DFT results

K$_2$CuSb in Cmcm, -1% biaxial strain in the (001) plane; r²SCAN; hole mass (harmonic mean over directions): 1.369 m_e; energy relative to the unstrained cell: 0.877 meV/atom; mean in-plane stress, positive in tension: -0.372 GPa
Mg$_2$Cd$_2$Zn$_3$Se$_7$ in R3m; RPBE; formation energy: -0.84 eV per atom
rock-salt CaSe in Fm$\bar{3}$m; PBE; static dielectric constant: 12.5; vs lab value: static permittivity 7.8
YSc$_4$GaN$_6$ in P4mm, at 3 GPa; PBEsol; lattice constant a: 3.175 Å; lattice constant c: 13.59 Å; density: 5.122 g/cm³; mean distance to the nearest neighbour: 2.151 Å; shortest distance from Ga to its first shell of neighbours: 2.026 Å; longest distance from Ga to its first shell of neighbours: 2.247 Å
Li$_4$AgI$_5$ in R$\bar{3}$m; PBE; hole mass (harmonic mean over directions): 0.970 m_e
Pd$_2$Co$_3$ in R$\bar{3}$m, +1.6% biaxial strain in the (001) plane, other dimensions held; PET-OMat-S (machine-learned potential); energy relative to the unstrained cell: 8.556 meV/atom; mean in-plane stress, positive in tension: 6.391 GPa
Ag3Li3Sn2 in Pmm2; PET-OMAD-S (machine-learned potential); volume: 17.3 Å³ per atom
low cristobalite (SiO$_2$), +2.4% uniaxial strain along [100], other dimensions held; PBEsol; mean distance to the nearest neighbour: 1.619 Å; shortest distance from Si to its first shell of neighbours: 1.619 Å; longest distance from Si to its first shell of neighbours: 1.621 Å